First-principles data

- α-quartz germania (P3121, no. 152), mobile holes (h⁺): PBEsol on HSE06 bands with spin–orbit coupling (remark: At their thermal speed the carriers would travel less than 0.5 nm between collisions, so transport in bands, which the calculation assumes, doesn't hold) a-axis drift mobility (300 K) 0.34 cm²/(V s), c-axis drift mobility (300 K) 1.1 cm²/(V s)
- MgMoN2 (P63/mmc, no. 194), negative charge carriers (e⁻): PBEsol on HSE06 bands with spin–orbit coupling drift mobility at 300 K 170 cm²/(V s), weighted mobility (T = 300 K) 790 cm²/(V s), diffusion constant at 300 K 4.4 cm²/s, momentum relaxation time at 300 K 54 fs, acoustic phonon contribution to resistivity (to the nearest 5%) 5, conductivity mass (300 K) 0.55 m_e
- 1T-zirconium disulfide (P-3m1, no. 164), mobile holes (h⁺): PBEsol on HSE06 bands with spin–orbit coupling drift mobility at 300 K 26 cm²/(V s), weighted mobility (T = 300 K) 120 cm²/(V s), diffusion constant at 300 K 0.67 cm²/s, momentum relaxation time at 300 K 12 fs, acoustic phonon contribution to resistivity (to the nearest 5%) 20, conductivity mass (300 K) 0.80 m_e
- Ge2SeS (P21/m), holes: PBEsol on HSE06 bands drift mobility at 300 K 25 cm²/(V s), weighted mobility (T = 300 K) 38 cm²/(V s), diffusion constant at 300 K 0.65 cm²/s, momentum relaxation time at 300 K 13 fs, acoustic phonon contribution to resistivity (to the nearest 5%) 15, conductivity mass (300 K) 0.89 m_e
- TeSe5 (C2, no. 5), mobile holes (h⁺): PBEsol on HSE06 bands with spin–orbit coupling (remark: The mobility isn't shown to be converged with the carriers' mesh of wavevectors; Its two meshes differ by a factor of 1.5 or more, so the mobility and what follows from it may be far off; The power factor isn't converged with the carriers' mesh of wavevectors) drift mobility at 300 K 180 cm²/(V s), weighted mobility (T = 300 K) 240 cm²/(V s), diffusion constant at 300 K 4.7 cm²/s, momentum relaxation time at 300 K 40 fs, conductivity mass (300 K) 0.40 m_e, total density-of-states effective mass at 300 K 1.2 m_e
- InAl7N8 (Cm, no. 8), negative charge carriers (e⁻): PBEsol on HSE06 bands drift mobility at 300 K 760 cm²/(V s), weighted mobility (T = 300 K) 120 cm²/(V s), diffusion constant at 300 K 20 cm²/s, momentum relaxation time at 300 K 130 fs, acoustic phonon contribution to resistivity (to the nearest 5%) 40, conductivity mass (300 K) 0.30 m_e
- wurtzite zinc telluride, mobile holes (h⁺): PBEsol on HSE06 bands with spin–orbit coupling drift mobility at 300 K 170 cm²/(V s), weighted mobility (T = 300 K) 49 cm²/(V s), diffusion constant at 300 K 4.4 cm²/s, momentum relaxation time at 300 K 49 fs, acoustic phonon contribution to resistivity (to the nearest 5%) 5, conductivity mass (300 K) 0.50 m_e
- HZO (P-1, no. 2), negative charge carriers (e⁻): PBEsol on HSE06 bands drift mobility at 300 K 19 cm²/(V s), weighted mobility (T = 300 K) 55 cm²/(V s), diffusion constant at 300 K 0.49 cm²/s, momentum relaxation time at 300 K 18 fs, acoustic phonon contribution to resistivity (to the nearest 5%) 10, conductivity mass (300 K) 1.6 m_e
- MgZn3Se4 (P-43m), electrons: PBEsol on HSE06 bands drift mobility at 300 K 570 cm²/(V s), weighted mobility (T = 300 K) 34 cm²/(V s), diffusion constant at 300 K 15 cm²/s, momentum relaxation time at 300 K 52 fs, acoustic phonon contribution to resistivity (to the nearest 5%) 0.00, conductivity mass (300 K) 0.16 m_e
- wurtzite gallium phosphide, negative charge carriers (e⁻): PBEsol on HSE06 bands (remark: The mobility isn't shown to be converged with the carriers' mesh of wavevectors; Its two meshes differ by a factor of 1.5 or more, so the mobility and what follows from it may be far off) drift mobility at 300 K 260 cm²/(V s), weighted mobility (T = 300 K) 220 cm²/(V s), diffusion constant at 300 K 6.7 cm²/s, momentum relaxation time at 300 K 46 fs, conductivity mass (300 K) 0.30 m_e, total density-of-states effective mass at 300 K 0.88 m_e
- hexagonal cadmium telluride, mobile holes (h⁺): PBEsol on HSE06 bands with spin–orbit coupling a-axis drift mobility (300 K) 110 cm²/(V s), c-axis drift mobility (300 K) 66 cm²/(V s)
- GaAlSb2 (P-4m2, no. 115), negative charge carriers (e⁻): PBEsol on HSE06 bands with spin–orbit coupling drift mobility at 300 K 3800 cm²/(V s), weighted mobility (T = 300 K) 480 cm²/(V s), diffusion constant at 300 K 98 cm²/s, momentum relaxation time at 300 K 320 fs, acoustic phonon contribution to resistivity (to the nearest 5%) 20, conductivity mass (300 K) 0.15 m_e
- 2H-SiC (P63mc), electrons: PBEsol on HSE06 bands drift mobility at 300 K 1700 cm²/(V s), weighted mobility (T = 300 K) 710 cm²/(V s), diffusion constant at 300 K 44 cm²/s, momentum relaxation time at 300 K 340 fs, acoustic phonon contribution to resistivity (to the nearest 5%) 20, conductivity mass (300 K) 0.35 m_e
- wurtzite boron phosphide (P63mc, no. 186), mobile holes (h⁺): PBEsol on HSE06 bands with spin–orbit coupling a-axis drift mobility (300 K) 2200 cm²/(V s), c-axis drift mobility (300 K) 1700 cm²/(V s)
- wurtzite-derived Zn2PN3, negative charge carriers (e⁻): PBEsol on HSE06 bands (remark: Along at least one direction, the mobility isn't converged) drift mobility at 300 K 330 cm²/(V s), weighted mobility (T = 300 K) 65 cm²/(V s), diffusion constant at 300 K 8.5 cm²/s, momentum relaxation time at 300 K 65 fs, conductivity mass (300 K) 0.35 m_e, total density-of-states effective mass at 300 K 0.34 m_e
- 2H-WS2 (P63/mmc), electrons: PBEsol on HSE06 bands with spin–orbit coupling a-axis drift mobility (300 K) 200 cm²/(V s), c-axis drift mobility (300 K) 200 cm²/(V s)